[rVV10] TeAsCl (P3m1): hole mass (harmonic mean over directions) = 0.676 m_e, shear modulus (Hill average) = 20.17 GPa, Young's modulus (Hill average) = 50.97 GPa, elastic constant C11 = 78.42 GPa, elastic constant C12 = 20.91 GPa
[DFT-PBEsol] ScAl₃As₄S₁₆ (I4̄) (remark: doubtful): hole mass (harmonic mean over directions) = 1.502 m_e
[DFT-PBEsol] NaLi₃C₄N₄ (Pm) (remark: doubtful): hole mass (harmonic mean over directions) = 5.787 m_e
[r2SCAN+rVV10] SrZrAs₂O₈ (C2/m) (remark: doubtful): hole mass (harmonic mean over directions) = 4.390 m_e
[DFT-PBEsol] Cd2HfTiO6 (R3) (remark: doubtful): hole mass (harmonic mean over directions) = 1.337 m_e
[r2SCAN+D3(BJ)] InGaSe₃ (C2/m), free-standing 2D crystal, 2 layers (remark: doubtful): hole mass (harmonic mean over directions) = 1.756 m_e
[DFT-r2SCAN] AgAuIn₂O₄ (P2/m): hole mass (harmonic mean over directions) = 0.534 m_e, energy of mixing from AgInO2 and AuInO2 in the R-3m structure = -14.80 meV/atom
[DFT (LDA)] BaPbAl₄O₈ (Pm): hole mass (harmonic mean over directions) = 1.574 m_e
[DFT-r2SCAN] Sc₄TaNb₃O₁₆ (C2) (remark: doubtful): hole mass (harmonic mean over directions) = 2.793 m_e
[DFT-r2SCAN] Mg₂Cd₃Se₂Te₃ (I4̄m2): hole mass (harmonic mean over directions) = 0.350 m_e
[OFR2] Cu₂In₂SiGeSe₈ (C2): hole mass (harmonic mean over directions) = 0.430 m_e
[DFT-PBEsol] Li2AgAsSe4 (I-42m): hole mass (harmonic mean over directions) = 1.218 m_e, shear modulus (Hill average) = 8.43 GPa, Young's modulus (Hill average) = 23.44 GPa, elastic constant C11 = 48.47 GPa, elastic constant C12 = 37.81 GPa, elastic constant C13 = 30.03 GPa